{"compound": "amorphous indium zinc oxide with an atomic In:Zn ratio of 2:1", "system": "O atom (bonded to 3 In and 1 Zn; 3.20 Å from the defect) at an O vacancy (charge 0; the missing O was bonded to 3 In; nearest metals In at 1.7 Å, In at 2.3 Å, In at 2.5 Å, In at 3.0 Å and In at 3.2 Å)", "method": "HSE06 on r2SCAN geometries", "remark": "such values missed their lab check; a learned potential made the glass; the structure isn't a minimum in HSE06", "¹⁷O C_Q [MHz]": -2.22}
{"compound": "amorphous In-Ga-Zn oxide (In:Ga:Zn = 2:3:1)", "system": "O atom (bonded to 3 Ga and 1 Zn at 1.87 to 2.29 Å), defect-free, quenched sample 7", "method": "HSE06 on r2SCAN geometries", "remark": "such values missed their lab check; a learned potential made the glass", "¹⁷O C_Q [MHz]": 2.51}
{"compound": "amorphous In2O3", "system": "O atom (bonded to 3 In at 2.04 to 2.12 Å), pristine structure from quench run 7", "method": "HSE06 on r2SCAN geometries", "remark": "such values missed their lab check; a learned potential made the glass", "¹⁷O C_Q [MHz]": 5.90}
{"compound": "amorphous In-Ga-Zn oxide (In:Ga:Zn = 10:1:1)", "system": "O atom (bonded to 3 In; 3.26 Å from the defect) at interstitial H (charge -1; as a hydroxyl; nearest metals Zn at 2.5 Å, In at 2.6 Å, In at 2.8 Å, In at 2.9 Å and In at 3.3 Å)", "method": "LAK on r2SCAN geometries", "remark": "such values missed their lab check; a learned potential made the glass; it may ionize in a larger cell; metals trap two of the electrons, and in HSE06 such forms are almost never as stable as charge +1", "¹⁷O C_Q [MHz]": 4.11}
{"compound": "amorphous gallium zinc oxide with an atomic Ga:Zn ratio of 1:1", "system": "O atom (bonded to 1 Ga and 3 Zn at 1.88 to 2.14 Å), pristine structure from quench run 7", "method": "r2SCAN meta-GGA", "remark": "such values missed their lab check; a learned potential made the glass; the sign means little, as η is near 1", "¹⁷O C_Q [MHz]": 1.68, "asymmetry parameter of the nuclear quadrupole interaction": 0.92}
{"compound": "amorphous gallium zinc oxide with an atomic Ga:Zn ratio of 1:2", "system": "O atom (bonded to 1 Ga and 3 Zn; 2.90 Å from the defect) at interstitial H (charge -1; as a hydroxyl; nearest metals Zn at 2.4 Å, Zn at 2.4 Å, Ga at 2.5 Å, Zn at 2.9 Å and Zn at 3.1 Å)", "method": "r2SCAN meta-GGA", "remark": "such values missed their lab check; a learned potential made the glass; metals trap two of the electrons, and in HSE06 such forms are almost never as stable as charge +1; includes a lasting rearrangement of the glass; the sign means little, as η is near 1", "¹⁷O C_Q [MHz]": -3.09, "asymmetry parameter of the nuclear quadrupole interaction": 0.90}
{"compound": "a-InGaZnO (In:Ga:Zn = 2:1:3)", "system": "O atom (bonded to 1 In and 2 Zn at 1.90 to 2.08 Å), pristine structure from quench run 6", "method": "HSE06 on r2SCAN geometries", "remark": "such values missed their lab check; a learned potential made the glass; the sign means little, as η is near 1", "¹⁷O C_Q [MHz]": 3.33}
{"compound": "a-InGaZnO (In:Ga:Zn = 1:2:1)", "system": "O atom (bonded to 1 In, 1 Ga and 2 Zn; 3.42 Å from the defect) at an O vacancy with one H 3.9 Å away (charge -1; as H on metal; the missing O was bonded to 1 In, 2 Ga and 1 Zn; the metals nearest to the vacant site are Ga at 1.8 Å, In at 2.0 Å, In at 2.2 Å, Zn at 2.5 Å and In at 3.2 Å)", "method": "HSE06 on r2SCAN geometries", "remark": "such values missed their lab check; a learned potential made the glass; the structure isn't a minimum in HSE06; metals trap two of the electrons, and in HSE06 such forms are almost never as stable as charge +1", "¹⁷O C_Q [MHz]": 1.29}
{"compound": "amorphous gallium zinc oxide with an atomic Ga:Zn ratio of 5:1", "system": "O atom (bonded to 3 Ga; 3.36 Å from the defect) at an O vacancy (charge +2; the missing O was bonded to 3 Ga; nearest metals Ga at 1.8 Å, Ga at 1.9 Å, Ga at 2.6 Å, Ga at 3.2 Å and Ga at 3.3 Å)", "method": "HSE06 on r2SCAN geometries", "remark": "such values missed their lab check; a learned potential made the glass; includes a lasting rearrangement of the glass", "¹⁷O C_Q [MHz]": 5.44}
{"compound": "a-InGaZnO (In:Ga:Zn = 1:3:2)", "system": "O atom (bonded to 1 In, 1 Ga and 2 Zn; 2.33 Å from the defect) at interstitial H (charge -1; as H on metal; nearest metals In at 1.9 Å, Ga at 1.9 Å, Zn at 2.0 Å, Ga at 3.1 Å and Ga at 3.3 Å)", "method": "r2SCAN meta-GGA", "remark": "such values missed their lab check; a learned potential made the glass; usually not the lowest form at this charge", "¹⁷O C_Q [MHz]": -1.35, "asymmetry parameter of the nuclear quadrupole interaction": 0.71}
{"compound": "amorphous indium gallium oxide with an atomic In:Ga ratio of 3:1", "system": "O atom (bonded to 3 In and 1 Ga; 2.56 Å from the defect) at interstitial H (charge -1; as H on metal; nearest metals In at 1.8 Å, In at 1.9 Å, In at 2.9 Å, In at 3.2 Å and In at 3.3 Å)", "method": "HSE06 on r2SCAN geometries", "remark": "such values missed their lab check; a learned potential made the glass; usually not the lowest form at this charge", "¹⁷O C_Q [MHz]": 2.89}
{"compound": "a-InGaZnO (In:Ga:Zn = 2:1:2)", "system": "O atom (bonded to 1 In, 1 Ga and 2 Zn; 3.73 Å from the defect) (the lower in coupling of 2 such) at an O vacancy (charge +2; the missing O was bonded to 2 In and 1 Zn; nearest metals In at 1.7 Å, In at 2.4 Å, Zn at 2.8 Å, Ga at 3.1 Å and Zn at 3.5 Å)", "method": "r2SCAN meta-GGA", "remark": "such values missed their lab check; a learned potential made the glass", "¹⁷O C_Q [MHz]": -1.70, "asymmetry parameter of the nuclear quadrupole interaction": 0.58}
{"compound": "amorphous In-Ga oxide (In:Ga = 1:5)", "system": "O atom (bonded to 1 In and 2 Ga; 3.69 Å from the defect) at interstitial H (charge -1; as a hydroxyl; nearest metals Ga at 2.6 Å, In at 2.7 Å, Ga at 2.8 Å, Ga at 2.9 Å and Ga at 3.2 Å)", "method": "LAK on r2SCAN geometries", "remark": "such values missed their lab check; a learned potential made the glass; metals trap two of the electrons, and in HSE06 such forms are almost never as stable as charge +1; includes a lasting rearrangement of the glass", "¹⁷O C_Q [MHz]": 5.40}
{"compound": "amorphous In-Ga-Zn oxide (In:Ga:Zn = 4:1:1)", "system": "O atom (bonded to 2 In, 1 Ga and 1 Zn; 3.52 Å from the defect) at an O vacancy (charge 0; the missing O was bonded to 2 In, 1 Ga and 1 Zn; nearest metals Zn at 1.7 Å, Ga at 2.0 Å, In at 2.4 Å, In at 2.6 Å and Ga at 3.2 Å)", "method": "r2SCAN meta-GGA", "remark": "such values missed their lab check; a learned potential made the glass", "¹⁷O C_Q [MHz]": -2.57, "asymmetry parameter of the nuclear quadrupole interaction": 0.11}
{"compound": "amorphous In-Ga-Zn oxide (In:Ga:Zn = 5:1:3)", "system": "O atom (bonded to 3 In and 1 Zn; 2.47 Å from the defect) at an O vacancy holding one H (charge +1; as H on metal; the missing O was bonded to 3 In and 1 Zn; nearest metals Zn at 1.9 Å, In at 2.1 Å, In at 2.2 Å, In at 2.8 Å and Zn at 3.0 Å)", "method": "LAK on r2SCAN geometries", "remark": "such values missed their lab check; a learned potential made the glass", "¹⁷O C_Q [MHz]": 3.91}
{"compound": "a-InGaZnO (In:Ga:Zn = 3:2:1)", "system": "O atom (bonded to 2 In and 1 Ga; 3.20 Å from the defect) at an O vacancy (charge +2; the missing O was bonded to 4 In; nearest metals In at 2.4 Å, In at 2.4 Å, In at 2.6 Å, In at 2.7 Å and Ga at 3.3 Å)", "method": "r2SCAN meta-GGA", "remark": "such values missed their lab check; a learned potential made the glass; includes a lasting rearrangement of the glass", "¹⁷O C_Q [MHz]": 5.82, "asymmetry parameter of the nuclear quadrupole interaction": 0.62}
{"compound": "amorphous indium zinc oxide with an atomic In:Zn ratio of 1:5", "system": "O atom (neighbours Zn at 1.91 Å (which has 4 O), In at 2.11 Å (5 O), In at 2.14 Å (5 O); 2.6 Å from the defect) at an O vacancy holding two H (charge 0; as two H on metals; the missing O was bonded to 4 Zn; nearest metals Zn at 1.7 Å, Zn at 2.0 Å, Zn at 2.1 Å, Zn at 2.6 Å and In at 3.1 Å)", "method": "LAK on r2SCAN geometries", "remark": "such values missed their lab check; a learned potential made the glass", "¹⁷O C_Q [MHz]": 3.40, "asymmetry parameter of the nuclear quadrupole interaction": 0.47}
{"compound": "amorphous In-Ga-Zn oxide (In:Ga:Zn = 3:1:1)", "system": "O atom (bonded to 3 In at 2.05 to 2.28 Å), defect-free, quenched sample 5", "method": "HSE06 on r2SCAN geometries", "remark": "such values missed their lab check; a learned potential made the glass", "¹⁷O C_Q [MHz]": 3.62}
{"compound": "a-InGaZnO (In:Ga:Zn = 1:1:2)", "system": "O atom (bonded to 1 In, 2 Ga and 1 Zn; to 2 Ga and 1 Zn without the defect; 2.40 Å from the defect) at interstitial H (charge -1; as H on metal; nearest metals Ga at 1.7 Å, Zn at 1.8 Å, Zn at 2.3 Å, Ga at 2.4 Å and Ga at 3.5 Å)", "method": "LAK on r2SCAN geometries", "remark": "such values missed their lab check; a learned potential made the glass; usually not the lowest form at this charge", "¹⁷O C_Q [MHz]": 1.75}
{"compound": "a-InGaZnO (In:Ga:Zn = 5:1:6)", "system": "O atom (bonded to 2 In, 1 Ga and 1 Zn at 1.84 to 2.52 Å), pristine structure from quench run 7", "method": "r2SCAN meta-GGA", "remark": "such values missed their lab check; a learned potential made the glass", "¹⁷O C_Q [MHz]": 3.20, "asymmetry parameter of the nuclear quadrupole interaction": 0.69}
{"compound": "amorphous In-Zn oxide (In:Zn = 1:1)", "system": "O atom (bonded to 1 In and 2 Zn; 2.84 Å from the defect) at interstitial H (charge -1; as H on metal; nearest metals Zn at 1.6 Å, In at 2.0 Å, Zn at 2.4 Å, Zn at 2.7 Å and Zn at 3.1 Å)", "method": "r2SCAN meta-GGA", "remark": "such values missed their lab check; a learned potential made the glass; usually not the lowest form at this charge; includes a lasting rearrangement of the glass", "¹⁷O C_Q [MHz]": 3.63, "asymmetry parameter of the nuclear quadrupole interaction": 0.85}
{"compound": "amorphous InGaZnO4", "system": "O atom (bonded to 1 Ga and 2 Zn; 3.17 Å from the defect) at an O vacancy with one H 2.2 Å away (charge -1; as H on metal; the missing O was bonded to 1 In, 1 Ga and 1 Zn; the metals nearest to the vacant site are In at 1.6 Å, Ga at 1.7 Å, Zn at 2.5 Å, Zn at 2.7 Å and Ga at 3.7 Å)", "method": "r2SCAN meta-GGA", "remark": "such values missed their lab check; a learned potential made the glass; metals trap two of the electrons, and in HSE06 such forms are almost never as stable as charge +1", "¹⁷O C_Q [MHz]": 4.19, "asymmetry parameter of the nuclear quadrupole interaction": 0.81}
{"compound": "amorphous gallium zinc oxide with an atomic Ga:Zn ratio of 1:5", "system": "O atom (bonded to 4 Zn; 2.29 Å from the defect) at an O vacancy holding one H (charge +1; as H on metal; the missing O was bonded to 1 Ga and 3 Zn; nearest metals Ga at 1.7 Å, Zn at 2.0 Å, Zn at 2.3 Å, Zn at 2.4 Å and Zn at 3.4 Å)", "method": "LAK on r2SCAN geometries", "remark": "such values missed their lab check; a learned potential made the glass", "¹⁷O C_Q [MHz]": 2.37}
{"compound": "amorphous indium zinc oxide with an atomic In:Zn ratio of 1:3", "system": "O atom (bonded to 1 In and 3 Zn; 2.88 Å from the defect) at an O vacancy (charge 0; the missing O was bonded to 2 In and 2 Zn; nearest metals Zn at 1.8 Å, In at 2.2 Å, In at 2.2 Å, Zn at 2.4 Å and Zn at 3.1 Å)", "method": "HSE06 on r2SCAN geometries", "remark": "such values missed their lab check; a learned potential made the glass; it may ionize in a larger cell", "¹⁷O C_Q [MHz]": 1.70}
{"compound": "a-InGaZnO (In:Ga:Zn = 1:4:1)", "system": "O atom (bonded to 2 In and 1 Ga; 2.53 Å from the defect) at interstitial H (charge -1; as H on metal; nearest metals Ga at 1.7 Å, Ga at 1.8 Å, Ga at 2.6 Å, Zn at 2.7 Å and In at 3.1 Å)", "method": "r2SCAN meta-GGA", "remark": "such values missed their lab check; a learned potential made the glass; usually not the lowest form at this charge", "¹⁷O C_Q [MHz]": 4.70, "asymmetry parameter of the nuclear quadrupole interaction": 0.74}
{"compound": "amorphous indium gallium oxide with an atomic In:Ga ratio of 2:1", "system": "O atom (bonded to 2 In and 1 Ga; 3.87 Å from the defect) (the higher in coupling of 2 such) at interstitial H (charge +1; as a hydroxyl; nearest metals In at 2.5 Å, In at 2.6 Å, In at 2.7 Å, In at 2.7 Å and Ga at 3.2 Å)", "method": "r2SCAN meta-GGA", "remark": "such values missed their lab check; a learned potential made the glass; the sign means little, as η is near 1", "¹⁷O C_Q [MHz]": 4.39, "asymmetry parameter of the nuclear quadrupole interaction": 0.91}
{"compound": "amorphous indium zinc oxide with an atomic In:Zn ratio of 5:1", "system": "O atom (bonded to 3 In at 2.04 to 2.09 Å), pristine structure from quench run 5", "method": "r2SCAN meta-GGA", "remark": "such values missed their lab check; a learned potential made the glass", "¹⁷O C_Q [MHz]": 5.16, "asymmetry parameter of the nuclear quadrupole interaction": 0.17}
{"compound": "amorphous Ga-Zn oxide (Ga:Zn = 2:1)", "system": "O atom (bonded to 3 Ga; 2.79 Å from the defect) at interstitial H (charge -1; as H on metal; nearest metals Ga at 1.5 Å, Zn at 2.2 Å, Ga at 2.7 Å, Ga at 3.2 Å and Zn at 3.7 Å)", "method": "LAK on r2SCAN geometries", "remark": "such values missed their lab check; a learned potential made the glass; usually not the lowest form at this charge", "¹⁷O C_Q [MHz]": 5.17}
{"compound": "amorphous indium zinc oxide with an atomic In:Zn ratio of 1:2", "system": "O atom (bonded to 2 In and 2 Zn; 3.82 Å from the defect) at an O vacancy (charge 0; the missing O was bonded to 1 In and 2 Zn; nearest metals Zn at 1.6 Å, Zn at 1.6 Å, In at 1.9 Å, Zn at 3.3 Å and Zn at 3.4 Å)", "method": "r2SCAN meta-GGA", "remark": "such values missed their lab check; a learned potential made the glass", "¹⁷O C_Q [MHz]": 1.55, "asymmetry parameter of the nuclear quadrupole interaction": 0.80}
{"compound": "amorphous indium gallium oxide with an atomic In:Ga ratio of 1:2", "system": "O atom (bonded to 1 In and 2 Ga; 3.38 Å from the defect) at an O vacancy (charge 0; the missing O was bonded to 1 In and 2 Ga; nearest metals In at 1.6 Å, Ga at 1.7 Å, Ga at 2.4 Å, Ga at 3.2 Å and Ga at 3.7 Å)", "method": "HSE06 on r2SCAN geometries", "remark": "such values missed their lab check; a learned potential made the glass", "¹⁷O C_Q [MHz]": 5.14}
{"compound": "amorphous Ga2O3", "system": "O atom (bonded to 3 Ga at 1.88 to 1.95 Å), defect-free, quenched sample 6", "method": "r2SCAN meta-GGA", "remark": "such values missed their lab check; a learned potential made the glass", "¹⁷O C_Q [MHz]": 5.62, "asymmetry parameter of the nuclear quadrupole interaction": 0.49}